First-principles data

compound  case  functional  remark  interatomic distance between the reacting hydrogen and chlorine atoms at the transition state [Å]  interatomic distance between the reacting hafnium and oxygen atoms at the transition state [Å]  interatomic distance between the reacting oxygen and hydrogen atoms at the transition state [Å]  interatomic distance between the reacting hafnium and chlorine atoms at the transition state [Å]
a-SiO2 with an OH site density of 4.1 sites/nm²  reaction O-H* + HfCl4 → O-HfCl3* + HCl at a full inhibitor layer of methanesulfonic acid (bound by MeSO3H + OH* → CH3SO3* + H2O; 3.4 per nm²), less one molecule per cell,, 1.45 nm² cell  r2SCAN+rVV10  one patch of a glass that a learned potential made; the slab has a lower form  1.37  2.11  1.54  2.71